{"formula": "amorphous Na2Si2O5", "case": "reaction Na-O + H2O → Na-OH + H-O of one molecule with one Na-O bond, at one 2.2 Å bond picked for a low transition state and for a low product, with the attacked Na bonded to 3 O, and the leaving O to 1 Si and 2 Na at angles of 87° and 145° to the bond, before the molecule comes", "xc": "r2SCAN+rVV10", "remark": "a learned potential made the glass", "Bader effective charge of the Na being attacked [e]": 0.89, "AIM charge on the departing oxygen atom [e]": -1.62}